Simulation summary

1. MgPd2Sb (Fm-3m), (210) surface: r²SCAN workfunction 4.29 eV